DFT results

## Li3PSeS3 (Cm)
r2SCAN meta-GGA results
one-third of the trace of the high-frequency dielectric tensor: 4.115
direction-averaged n(0): 2.029

## Mg3PdCu8 intermetallic (P-4m2), neutral Cu vacancy (12-fold site), 24-atom supercell, elemental reference states
DFT (PBEsol) results
formation energy: 1.1 eV